DFT results

formula & space group & case & theory & In-Mn distance (in the most stable configuration found) [Å] \\
\hline
metallic silver & Fm-3m, #225 & substitutional In-Mn pair (both on Ag sites), 108-site supercell & r2SCAN meta-GGA & 5.05 \\